Calculated properties

## Mo5RhAl2 [P-4m2]
DFT-PBEsol results
c33: 421.9 GPa
c44: 83.72 GPa
Poisson's ratio (Hill): 0.308
polycrystalline longitudinal sound velocity: 6.456 km s⁻¹
speed of sound (shear waves, polycrystal): 3.401 km s⁻¹
θD from elastic constants: 461.5 K

## Zr3Nb3Ir2 [R32]
WC results
remark: doubtful: it includes the strain energy of another functional's geometry
heat of formation: -0.43 eV/atom

## Ag2ZnSnS4 [Pc]
DFT-r2SCAN results
average volume per atom: 23.0 Å³/atom

## Sn₂SiC [No. 156], +2% uniaxial strain along [0001]
PET-OMat-S (machine-learned potential) results
remark: without LO-TO splitting
highest phonon wavenumber at q = 0 (without LO–TO splitting): 478 cm^-1

## Y₆AlCr₂N₃ [No. 12]
HSEsol results
remark: not the ground state
density of states within about 0.4 eV of the Fermi energy: 0.478 states/eV per atom
spin polarisation of the electronic states near the Fermi level: -1.95 %
largest atomic spin magnetic moment: 4.393 Bohr magnetons
mixing enthalpy with respect to R3̄m Y₂CrN and R3̄m Y₂AlN: -7.865 meV/atom

## Zr₂AlC [No. 160]
DFT-r2SCAN results
density of states within about 0.4 eV of the Fermi energy: 0.396 states/eV per atom

## Na2AgI3 [Immm]
DFT-PBEsol results
remark: doubtful
mh* (harmonic average over directions): 1.147 m_e

## FeAu7 [Fm-3m]
DFT-HSE06 results
remark: not the ground state
average volume per atom: 17.2 Å³/atom

## V₈Rh [No. 139]
MS-PBEl results
remark: doubtful: it includes the strain energy of another functional's geometry
heat of formation: -0.20 eV/atom

## ScGaWO₆ [No. 163]
DFT-PBEsol results
remark: without LO-TO splitting
highest phonon wavenumber at q = 0 (without LO–TO splitting): 802 cm^-1

## TiCu₂Ga [No. 194]
MS0 results
average volume per atom: 13.6 Å³/atom

## NaLiTe [No. 216]
SevenNet-0 (machine-learned potential) results
heat of formation: -0.96 eV/atom